ωB97M-V//ωB97X-D3(BJ) gives the gas-phase dissociation Cu(nacnac)(C2H4) → Cu(C2H4) + nacnac (nacnac: N,N'-dimethyl-2,4-pentanediiminato) (remark: not checked against measurements) a bond dissociation energy (BDE) at 0 K of 4.58 eV.
PBEsol on r2SCAN+rVV10 geometries predicts that FE Hf0.5Zr0.5O2(111) (Pca2_1) between (111)-oriented platinum plates with no voltage across them (6 cation planes thick, ordered alloy, fcc Pt strained to fit the film, abrupt single-domain model, polarization counted from cubic fluorite, with 1 O added for each outermost cation at its top interface, polarized away from the top interface) (remark: the same calculation in HSE06 missed its lab check; an electrode reconstructed) has an electron barrier Φ_e at the interface with negative bound polarization charge of 2.67 eV, a Schottky barrier for electrons Φ_Bn (P toward the contact) of 2.10 eV, a p-type SBH (polarization away from the interface) of 1.33 eV and a depth of the valence-band maximum below the electrode Fermi level (P toward the interface) of 1.90 eV.